Calculated properties

gaseous AlCl3(AsH3), name: (arsine)trichloroaluminium by G0W0@ωB97X-D3(BJ)//ωB97X-D3(BJ) (remark: not checked against measurements) -> electron binding energy of occupied level 8, numbered downward from the highest with degenerate levels taken together 15.4 eV, electron binding energy of occupied level 9, numbered downward from the highest with degenerate levels taken together 22.7 eV, electron binding energy of occupied level 10, numbered downward from the highest with degenerate levels taken together 24.5 eV, electron binding energy of occupied level 11, numbered downward from the highest with degenerate levels taken together 24.9 eV
gaseous AlH2(OMe), name: dihydrido(methoxo)aluminium by G0W0@ωB97X-D3(BJ)//ωB97X-D3(BJ) (remark: not checked against measurements) -> electron binding energy of occupied level 8, numbered downward from the highest with degenerate levels taken together 22.4 eV, electron binding energy of occupied level 9, numbered downward from the highest with degenerate levels taken together 30.6 eV
gaseous SnCl3(NEtMe), name: trichloro(ethylmethylamido)tin by G0W0@ωB97X-D3(BJ)//ωB97X-D3(BJ) (remark: not checked against measurements) -> electron binding energy of occupied level 8, numbered downward from the highest with degenerate levels taken together 14.0 eV, electron binding energy of occupied level 9, numbered downward from the highest with degenerate levels taken together 15.1 eV, electron binding energy of occupied level 10, numbered downward from the highest with degenerate levels taken together 15.6 eV, electron binding energy of occupied level 11, numbered downward from the highest with degenerate levels taken together 16.2 eV, electron binding energy of occupied level 12, numbered downward from the highest with degenerate levels taken together 16.4 eV, electron binding energy of occupied level 13, numbered downward from the highest with degenerate levels taken together 17.2 eV
gaseous SiH(vinyl), name: hydrido(vinyl)silicon by G0W0@ωB97X-D3(BJ)//ωB97X-D3(BJ) (remark: not checked against measurements) -> electron binding energy of occupied level 8, numbered downward from the highest with degenerate levels taken together 24.7 eV
gaseous Al(SiH3)Cl2, name: dichloro(silyl)aluminium by G0W0@ωB97X-D3(BJ)//ωB97X-D3(BJ) (remark: not checked against measurements) -> electron binding energy of occupied level 8, numbered downward from the highest with degenerate levels taken together 18.3 eV, electron binding energy of occupied level 9, numbered downward from the highest with degenerate levels taken together 25.1 eV
gaseous ZnEt(CF3), name: ethyl(trifluoromethyl)zinc by G0W0@ωB97X-D3(BJ)//ωB97X-D3(BJ) (remark: not checked against measurements) -> electron binding energy of occupied level 8, numbered downward from the highest with degenerate levels taken together 15.4 eV, electron binding energy of occupied level 9, numbered downward from the highest with degenerate levels taken together 16.2 eV, electron binding energy of occupied level 10, numbered downward from the highest with degenerate levels taken together 17.2 eV, electron binding energy of occupied level 11, numbered downward from the highest with degenerate levels taken together 17.7 eV, electron binding energy of occupied level 12, numbered downward from the highest with degenerate levels taken together 18.8 eV, electron binding energy of occupied level 13, numbered downward from the highest with degenerate levels taken together 19.3 eV
gaseous ZnEt(NEt2), name: (diethylamido)(ethyl)zinc by G0W0@ωB97X-D3(BJ)//ωB97X-D3(BJ) (remark: not checked against measurements) -> electron binding energy of occupied level 8, numbered downward from the highest with degenerate levels taken together 13.6 eV, electron binding energy of occupied level 9, numbered downward from the highest with degenerate levels taken together 14.3 eV, electron binding energy of occupied level 10, numbered downward from the highest with degenerate levels taken together 14.4 eV, electron binding energy of occupied level 11, numbered downward from the highest with degenerate levels taken together 14.8 eV, electron binding energy of occupied level 12, numbered downward from the highest with degenerate levels taken together 15.1 eV, electron binding energy of occupied level 13, numbered downward from the highest with degenerate levels taken together 15.4 eV
gaseous Al(iPr)3, name: triisopropylaluminium by G0W0@ωB97X-D3(BJ)//ωB97X-D3(BJ) (remark: not checked against measurements) -> electron binding energy of occupied level 8, numbered downward from the highest with degenerate levels taken together 15.5 eV, electron binding energy of occupied level 9, numbered downward from the highest with degenerate levels taken together 18.8 eV, electron binding energy of occupied level 10, numbered downward from the highest with degenerate levels taken together 22.1 eV, electron binding energy of occupied level 11, numbered downward from the highest with degenerate levels taken together 24.4 eV
gaseous AlMe2(NCO), name: (isocyanato)dimethylaluminium by G0W0@ωB97X-D3(BJ)//ωB97X-D3(BJ) (remark: not checked against measurements) -> electron binding energy of occupied level 8, numbered downward from the highest with degenerate levels taken together 18.1 eV, electron binding energy of occupied level 9, numbered downward from the highest with degenerate levels taken together 22.3 eV, electron binding energy of occupied level 10, numbered downward from the highest with degenerate levels taken together 28.4 eV, electron binding energy of occupied level 11, numbered downward from the highest with degenerate levels taken together 33.5 eV
gaseous InCl(NMe2)2, name: chlorobis(dimethylamido)indium by G0W0@ωB97X-D3(BJ)//ωB97X-D3(BJ) (remark: not checked against measurements) -> electron binding energy of occupied level 8, numbered downward from the highest with degenerate levels taken together 13.5 eV, electron binding energy of occupied level 9, numbered downward from the highest with degenerate levels taken together 13.9 eV, electron binding energy of occupied level 10, numbered downward from the highest with degenerate levels taken together 15.1 eV, electron binding energy of occupied level 11, numbered downward from the highest with degenerate levels taken together 15.4 eV, electron binding energy of occupied level 12, numbered downward from the highest with degenerate levels taken together 15.7 eV, electron binding energy of occupied level 13, numbered downward from the highest with degenerate levels taken together 16.4 eV
gaseous InMe2(OPh), name: dimethyl(phenoxo)indium by G0W0@ωB97X-D3(BJ)//ωB97X-D3(BJ) (remark: not checked against measurements) -> electron binding energy of occupied level 8, numbered downward from the highest with degenerate levels taken together 13.4 eV, electron binding energy of occupied level 9, numbered downward from the highest with degenerate levels taken together 14.1 eV, electron binding energy of occupied level 10, numbered downward from the highest with degenerate levels taken together 14.4 eV, electron binding energy of occupied level 11, numbered downward from the highest with degenerate levels taken together 15.0 eV, electron binding energy of occupied level 12, numbered downward from the highest with degenerate levels taken together 15.6 eV, electron binding energy of occupied level 13, numbered downward from the highest with degenerate levels taken together 16.7 eV
gaseous EtSH, name: ethanethiol by G0W0@ωB97X-D3(BJ)//ωB97X-D3(BJ) (remark: not checked against measurements) -> electron binding energy of occupied level 8, numbered downward from the highest with degenerate levels taken together 20.2 eV, electron binding energy of occupied level 9, numbered downward from the highest with degenerate levels taken together 22.5 eV, electron binding energy of occupied level 10, numbered downward from the highest with degenerate levels taken together 25.4 eV
gaseous MgH(NHMe), name: hydrido(methylamido)magnesium by G0W0@ωB97X-D3(BJ)//ωB97X-D3(BJ) (remark: not checked against measurements) -> electron binding energy of occupied level 8, numbered downward from the highest with degenerate levels taken together 25.9 eV